## TaWS₂Se₂ (P3m1), uniaxial [11̄00] strain of -1.2%
PBE+D3(BJ) results
mean atomic volume: 19.2 Å^3/atom

## indium gallium scandium nitride (InGaSc₂N₄) (R3m), biaxially strained by +3% in the (0001) plane, cell otherwise fixed
GGA-PBE results
directionally averaged hole effective mass (harmonic mean): 0.506 m_e
strain-induced change in total energy: 24.04 meV/atom
average in-plane stress (tensile positive): 8.604 GPa

## indium aluminum phosphide (InAl₂P₃) (P3m1), -1.2% equibiaxial strain in (0001)
PET-OMAD-S (machine-learned potential) results
mean atomic volume: 21.6 Å^3/atom

## BiIn3O6 (R3)
GGA-PBEsol results
mean atomic volume: 13.5 Å^3/atom

## Rb2Pd3S4 (Fmmm), on the lattice of Rb2Pt3S4
r2SCAN+rVV10 results
computed band-gap energy: 1.39 eV

## CeB₃C₃ (R3m)
GGA-PBEsol results
a: 6.023 angstrom
c lattice constant: 6.291 angstrom
crystal density: 5.257 g/cm3
mean nearest-neighbor separation: 1.667 angstrom

## rock-salt cesium chloride (Fm3̄m)
HSEsol results
computed smallest valence-to-conduction band gap at the same k-point: 6.237 eV
lab value: CsCl (Pm-3m): band gap 8.3 eV

## indium scandium aluminum oxide (InScAl₂O₆) (P2₁/c)
GGA-PBE results
wavenumber of the lowest-lying optical phonon at the Brillouin zone centre (negative if imaginary): -79.21 cm-1